Simulation summary

Compound, Space group, Method, Density of states N(E) averaged over approximately E_F ± 0.2 eV [states/eV per atom], Hill shear modulus [GPa], Modulus of elasticity (Hill average) [GPa], ν_VRH, Longitudinal sound speed in the polycrystalline material [km s⁻¹], Shear sound speed (polycrystalline) [km s⁻¹]
orthorhombic Pt3Ag7, Pmm2, GGA-PBEsol, 0.509, 45.80, 125.3, 0.368, 3.978, 1.816